compound & system & method & remark & result \\
\hline
freestanding (001)-oriented ZrO2 thin film 6 cation layers thick, cut from the ferroelectric orthorhombic Pca2_1 phase & polar axis c, at -1.5% biaxial strain, with 1 × (OH⁻ added on the positive face and H⁺ added on the negative face) per 26 Å² cell & r2SCAN+rVV10 & not checked against measurements & percent change in the distance between cation planes 1 and 2 with respect to the bulk (counting from the positively polarized surface) -3.4 %; percent change in the distance between cation planes 2 and 3 with respect to the bulk (counting from the positively polarized surface) -0.4 %; percent change in the distance between cation planes 3 and 4 with respect to the bulk (counting from the positively polarized surface) -0.4 %; percent change in the distance between cation planes 4 and 5 with respect to the bulk (counting from the positively polarized surface) 0.4 %; percent change in the distance between cation planes 5 and 6 with respect to the bulk (counting from the positively polarized surface) -0.9 % \\
freestanding (0001)-oriented α-Al2O3 (corundum structure, R-3c) film 8 cation layers thick & indexed on a 4.8 × 4.8 × 13.0 Å cell, bare & r2SCAN+rVV10 & this method missed its lab check & percent change in the distance between cation planes 1 and 2 with respect to the bulk (counting inward from each surface and averaging the two) -20.5 %; percent change in the distance between cation planes 2 and 3 with respect to the bulk (counting inward from each surface and averaging the two) 3.2 %; percent change in the distance between cation planes 3 and 4 with respect to the bulk (counting inward from each surface and averaging the two) 0.7 %; percent change in the distance between cation planes 4 and 5 with respect to the bulk (counting inward from each surface and averaging the two) -0.4 % \\
unsupported 6-cation-layer HfO2 (010) slab cleaved from the monoclinic P21/c phase & with 1 × (O replaced by 2 F) on each face per 26 Å² cell & r2SCAN+rVV10 & not checked against measurements & percent change in the distance between cation planes 1 and 2 with respect to the bulk (counting inward from each surface and averaging the two) -0.1 %; percent change in the distance between cation planes 2 and 3 with respect to the bulk (counting inward from each surface and averaging the two) 0.3 %; percent change in the distance between cation planes 3 and 4 with respect to the bulk (counting inward from each surface and averaging the two) -0.2 % \\
free-standing (001)-cut membrane of rutile-structured TiO2 (P42/mnm) comprising 3 cationic layers & bare, held to its symmetry & r2SCAN+rVV10 & this method missed its lab check; keeps its phase only while its symmetry is held & percent change in the distance between cation planes 1 and 2 with respect to the bulk (counting inward from each surface and averaging the two) -8.5 % \\
freestanding (111)-oriented Hf0.5Zr0.5O2 thin film 6 cation layers thick, cut from the ferroelectric orthorhombic Pca2_1 phase & polar axis c, Hf and Zr in alternate planes, with 1 × (OH⁻ added on the positive face and H⁺ added on the negative face) per 45 Å² cell & r2SCAN+rVV10 & not checked against measurements & percent change in the distance between cation planes 1 and 2 with respect to the bulk (counting from the positively polarized surface) 0.4 %; percent change in the distance between cation planes 2 and 3 with respect to the bulk (counting from the positively polarized surface) -0.2 %; percent change in the distance between cation planes 3 and 4 with respect to the bulk (counting from the positively polarized surface) -0.1 %; percent change in the distance between cation planes 4 and 5 with respect to the bulk (counting from the positively polarized surface) 0.1 %; percent change in the distance between cation planes 5 and 6 with respect to the bulk (counting from the positively polarized surface) -0.4 % \\
free-standing α-PbO2-type (Pbcn) GeO2(001) slab with 5 cation layers & indexed on a 4.3 × 5.3 × 4.8 Å cell, bare & r2SCAN+rVV10 & this method missed its lab check & percent change in the distance between cation planes 1 and 2 with respect to the bulk (counting inward from each surface and averaging the two) 0.6 %; percent change in the distance between cation planes 2 and 3 with respect to the bulk (counting inward from each surface and averaging the two) 0.5 % \\
substrate-free (100) film of beta-Ga2O3 (C2/m) made up of 6 cationic layers & indexed on a 12.2 × 3.0 × 5.8 Å cell, 2×1 cell, with 2 NH3 taken up on each face per 35 Å² cell & r2SCAN+rVV10 & not checked against measurements & percent change in the distance between cation planes 1 and 2 with respect to the bulk (counting inward from each surface and averaging the two) 0.0 %; percent change in the distance between cation planes 2 and 3 with respect to the bulk (counting inward from each surface and averaging the two) -0.8 %; percent change in the distance between cation planes 3 and 4 with respect to the bulk (counting inward from each surface and averaging the two) -0.1 % \\
free-standing wurtzite (P6_3mc) ZnO(0001) slab with 2 cation layers & 2×2 cell, with 1 × (O²⁻ added on the positive face and O²⁻ taken off on the negative face) per 36 Å² cell, faces named by its polarization as cut & r2SCAN+rVV10 & not checked against measurements; the film left that phase as it relaxed, and what it became depends on the search; the phase may yet survive in DFT & percent change in the distance between cation planes 1 and 2 with respect to the bulk (counting from the positively polarized surface) -8.0 % \\